DFT results

| Crystal | Space group | Case | Functional | Remark | net μ_spin per cell [Bohr magnetons] | Maximum local spin moment [Bohr magnetons] |
|---|---|---|---|---|---|---|
| ScAlSb2 | R3m | Mg substituting for Sc, 1 in 7 | PBEsol | doubtful | 0.006 | 0.001 |
| SnS2 | I41/amd | P substituting for S, 1 in 16 | PBEsol | - | 0.997 | 0.245 |
| AlN | F-43m | carbon-on-nitrogen substitution, sublattice concentration 1/27 | r2SCAN+D3(BJ)-ATM | - | 1 | 0.357 |
| NbVO5 | Cc | nitrogen-on-oxygen substitution (site 3 of 5), 5% N doping | PBEsol | - | 1 | 0.505 |
| Li4CuFeCl8 | C2/m | Se substituting for Cl (next to 1 Fe and 4 Li), 12.5% Se | BLYP | - | 3.433 | 3.032 |
| WMoSe4 | P-3m1 | Sb substituting for W, 1 in 6 | PBE+D3(BJ) | doubtful | 0.119 | 0.040 |
| CsReO4 | Fddd | molybdenum-on-rhenium substitution, sublattice concentration 1/4 | MS2 | - | 1 | 0.166 |
| LiGe2N3 | Cmc21 | neutral germanium vacancy, cell size N_atoms = 36 | r2SCAN | - | 4 | 1.130 |